Calculations on rhombohedral Zn8Se4Te3S in R3m, #160 with AM05 yield an electron band mass of 0.10 m_0.

Calculations on cubic Ca2ScTaO6 (calcium scandium tantalum oxide) in Fm-3m, #225 with DFT (LDA) yield an electron band mass of 0.51 m_0.

Calculations on trigonal GaPbIO6 in P312, #149 with optPBE-vdW yield an electron band mass of 0.48 m_0.

Calculations on orthorhombic MgCd2SSe2 in Cmc2_1, #36 with HISS yield an electron band mass of 0.19 m_0.

With DFT-PBEsol, we obtain for trigonal BaCa2MgSi2O8 in P-3, #147 an electron band mass of 0.41 m_0.

With HISS, we obtain for a sheet of CrAlSe3 in P21/m (1 layer) (remark: doubtful) an electron band mass of 0.94 m_0.

Calculations on La2NiPtO6 in P21/c with DFT-PBEsol (remark: doubtful) yield an electron band mass of 3.40 m_0.

Calculations on monoclinic MgGe2I6 in C2/m, #12 with vdW-DF2 yield an electron band mass of 0.51 m_0.